{"formula": "α-cristobalite SiO2(101) terminated by 4.9 non-geminal single silanol groups per nm²", "case": "reaction O-H* + VO(OiPr)3 → O-V(OH)(OiPr)3* (addition across a double bond), 1.63 nm² cell", "xc": "r2SCAN+rVV10", "remark": "not checked against measurements", "reactant adsorption energy (negative if bound) [eV]": -1.32, "overall reaction energy, from the separated reactants to the product [eV]": -0.71, "energy of the product at the best site found, relative to the separated reactants [eV]": -1.06}
{"formula": "a-Si3N4 (NH2 areal density = 4.3 nm⁻², NH areal density = 4.3 nm⁻²)", "case": "etch step (*N)2(*NH)SiF + HCl(g) → (*N)(*NH)SiClF + *NH (HCl breaking the Si-N back bond (to *N)), at the Si that starts bonded to F at 1.61, N at 1.70, N at 1.78 and N at 1.82 Å, whose 1.78 Å bond breaks, 1.16 nm² cell", "xc": "rev-vdW-DF2//r2SCAN+rVV10", "remark": "not checked against measurements; a proton is already shared or passed in the adsorbed state; one patch of a glass that a learned potential made; one site of one small amorphous model; the surface is metastable, as it has a lower form", "E_ads of the reactant (negative if bound) [eV]": -1.09}
{"formula": "H-terminated Ge(001)-(2×1)", "case": "reaction Si2H6(g) + H* → Si2H5* + H2(g) (exchange with a surface group; the molecule's Si atom gives one of its own H atoms to the leaving group, and takes the surface's) at a surface Ge atom, 2.56 nm² cell", "xc": "HSE06-D3(BJ)//r2SCAN+rVV10", "remark": "not checked against measurements", "reactant adsorption energy (negative if bound) [eV]": -0.56, "net reaction energy including product desorption, from separated reactants to separated products [eV]": -0.63, "E(adsorbed products) − E(separated reactants), before desorption [eV]": -0.71, "E_des of the gaseous product [eV]": 0.08}
{"formula": "otherwise H-covered Si(001)-(2×1) with SB steps (nonrebonded)", "case": "reaction GeCl4(g) → GeCl3* + Cl* (dissociative adsorption) at two neighbouring atoms of a step's edge (bare Si and bare Si), 4.73 nm² cell", "xc": "RPBE//r2SCAN+rVV10", "remark": "not checked against measurements", "reactant adsorption energy (negative if bound) [eV]": 0.25, "overall reaction energy, from the separated reactants to the product [eV]": -1.66}